trigonal ordered ZnS0.5Se0.5 (P3m1, #156) (biaxial ε∥ = -0.8%, (0001) plane) was studied in DFT-PBEsol, where its length of lattice vector a equals 3.844 Å, its cell length c equals 6.403 Å, its ρ_calc equals 4.901 g/cm^3, its avg. NN distance rNN equals 2.341 Å, its d_min(Se–first shell) equals 2.400 Å and its distance from selenium to the furthest atom in its first coordination sphere equals 2.440 Å.
Within rSCAN, TiPdGe (F-43m) is found to have a heat of formation of -0.67 eV/atom.